crystal, case, theory, remark, ¹⁷O quadrupolar coupling constant C_Q [MHz]
a-InGaZnO₄ obtained at a quenching rate of 3 K ps⁻¹, "O atom (bonded to 2 In and 1 Ga; 2.83 Å from the defect) at an O vacancy (charge +2; the missing O was bonded to 1 In and 2 Ga; nearest metals Ga at 2.4 Å, Zn at 2.7 Å, Ga at 2.7 Å, In at 2.8 Å and Zn at 2.8 Å)", LAK on r²SCAN geometries, such values missed their lab check; a learned potential made the glass, 5.17
am-Ga₂O₃, "O atom (bonded to 4 Ga; to 3 Ga without the defect; 3.56 Å from the defect) at an O vacancy holding two H (charge +2; as one H on metal and a hydroxyl; the missing O was bonded to 3 Ga; nearest metals Ga at 1.8 Å, Ga at 1.8 Å, Ga at 2.6 Å, Ga at 3.1 Å and Ga at 3.5 Å)", LAK on r²SCAN geometries, "such values missed their lab check; a learned potential made the glass; the sign means little, as η is near 1", 2.34